Computed values

r²SCAN run on PtNi5 in P-6m2, -0.75% biaxial strain in the (0001) plane finished: volume per atom = 11.6 Å^3/atom
r²SCAN run on wurtzite CdTe in P63mc finished: cell length a = 4.631 Å, lattice constant c = 7.597 Å, mass per unit volume = 5.648 g/cm³, average nearest-neighbor distance ⟨dNN⟩ = 2.839 Å, average distance from Te to its 4 nearest neighbors = 2.840 Å [experiment: a = 4.6, c = 7.5 Å (wurtzite), density 5.9 g/cm³ (wurtzite, 300 K)]
MACE-MPA-0 (machine-learned potential) run on TiMn3Au8 in Immm finished: E_f = -0.21 eV/atom
GGA-PBEsol run on BaTiP2O8 in P-3m1 finished: volume per atom = 13.9 Å^3/atom
GGA-PBEsol run on Ba3Si5 in P-62m finished: bulk resistivity at room temperature = 131.9 μΩ·cm
mBEEF run on LaInCu2O4 in P-3m1 (remark: doubtful) finished: hole effective mass (harmonic mean over directions) = 3.978 m_0
r²SCAN run on TaRhPt in P6_3/mmc finished: c-axis resistivity–mean free path product = 26.22 10⁻¹⁶ Ω m²
r²SCAN run on ZnAg3Zr4Bi4 in I4mm finished: mass per unit volume = 9.248 g/cm³, average nearest-neighbor distance ⟨dNN⟩ = 2.964 Å, cell length a = 6.303 Å, lattice constant c = 14.37 Å, average Ag-site bond length (9 nearest neighbors) = 3.073 Å
r²SCAN+rVV10 run on HfTi3CN3 in Pm-3m (remark: doubtful: it includes the strain energy of another functional's geometry) finished: E_f = -1.84 eV/atom
B3PW91 run on K2SBr6 in Fm-3m finished: computed bandgap = 2.63 eV
MACE-MPA-0+D3(BJ) (machine-learned potential) run on InGa5Bi6 in P3m1 finished: volume per atom = 32.3 Å^3/atom
HISS run on Ba4Zr3O10 in I4/mmm finished: computed Eg (direct) = 5.777 eV, isotropic shear modulus μ (Hill approximation) = 83.18 GPa, VRH-averaged elastic modulus E = 210.1 GPa, C11 = 293.5 GPa, C12 = 77.07 GPa, C13 = 81.86 GPa